Simulation summary

crystal  symmetry  system  theory  distance between Sb and its nearest neighbor O in the +2 charge state [Å]  off-center distance of the Sb dopant, charge state +2 [Å]  distance between Sb and its nearest neighbor O in the 0 charge state [Å]  off-center distance of the Sb dopant, charge state 0 [Å]  distance between Sb and its nearest neighbor O in the -2 charge state [Å]  off-center distance of the Sb dopant, charge state -2 [Å]
MgAl2O4 spinel  Fd-3m  Sb-on-Al substitution (SbAl)  DD-RSH-CAM  1.95  0.00  2.19  0.01  2.24  0.01